Computed values

Formula & Space group & System & Functional & Remark & Result & experiment \\
\hline
rhombohedral FeLiF$_6$ & R$\bar{3}$ & +1.8% [0001]/[11$\bar{2}$0] shear strain & DFT-PBEsol & without LO-TO splitting & ω$_{max}$(Γ) 663 cm⁻¹ & - \\
rhombohedral Al$_4$P$_3$Sb & R3m & under uniaxial strain of +1.2% in the [0001] direction & DFT-PBEsol & without LO-TO splitting & ω$_{max}$(Γ) 428 cm⁻¹ & - \\
rhombohedral sodium lanthanum sulfide & R$\bar{3}$m & - & DSH & - & computed minimum direct energy gap 4.579 eV & - \\
cubic ZnCuYMg & F$\bar{4}$3m & - & HISS & - & computed band gap 0.00 eV & - \\
orthorhombic Ga$_4$BSb$_5$ & Imm2 & - & DFT-PBEsol & - & lowest Γ-point phonon frequency excluding acoustic modes (imaginary reported as negative) 46.52 cm⁻¹ & - \\
hexagonal diamond Si & P63/mmc & +3% biaxial strain in the (10-10) plane & WC & - & strain energy 22.83 meV/atom; mean in-plane normal stress in the tension-positive convention 5.780 GPa & - \\
tetragonal calcium peroxide & I4$_1$/amd & - & DFT-r2SCAN & - & volume per atom 16.9 A^3/atom & - \\
monoclinic NbLa$_2$KO$_6$ & C2/m & -2% equibiaxial strain in (001) & DFT-HSE06 & - & computed minimum direct energy gap 5.259 eV; strain energy 8.229 meV/atom; mean in-plane normal stress in the tension-positive convention -4.298 GPa & - \\
orthorhombic vanadium monoboride & Pnma & - & SevenNet-0 (machine-learned potential) & without LO-TO splitting & ω$_{max}$(Γ) 763 cm⁻¹ & - \\
zinc selenide & - & under uniaxial strain of +1.5% in the [110] direction & DFT-PBEsol & doubtful & static ε$_r$ 10.4 & unstrained ZnSe (F-43m): static permittivity = 8.7 \\
rhombohedral IrSrF$_6$ & R$\bar{3}$ & - & DFT-HSE06 & - & formation energy per atom -2.59 eV atom⁻¹ & - \\
B3 beryllium sulfide & - & +2% equibiaxial strain in (110) & G0W0+BSE & - & index of refraction n at a wavelength of 589 nm accounting for electron-hole attraction 2.454 & - \\